Calculations on a C atom (in C6H18ClSb2Si2; bonded to 3 H and Si; one of 6 alike) of the adsorbed product of the step O-SbCl2* + Sb(SiMe3)3 → O-SbCl(Sb(SiMe3)2)* + SiMe3Cl (earlier: SbCl3 binds at O-H and loses Cl as HCl) on (101) face of alpha-cristobalite SiO2 carrying 4.9 hydroxyls per square nanometre as single silanols (coverage 0.61 per nm²) with PBEsol ΔSCF on r²SCAN+rVV10 geometries (remark: not checked against measurements; the product may have lower forms; less sure, as electrons probably drifted into a level that the hole pulls down) yield a core-level C 1s binding-energy shift (relative to C bonded to 3 H and Si in gaseous Sb(SiMe3)3) of 0.00 eV.